First-principles data

When triclinic Ag2CoSb8 in P-1 is calculated with GGA-PBEsol, the DOS within ~0.4 eV of E_F is 0.477 states/eV per atom. We ran r²SCAN on trigonal In3Fe2 in P-3m1 ((0001) biaxial strain, ε_∥ = +2%, ε_⊥ = 0) and found that its net magnetization is 1.00 μB/atom.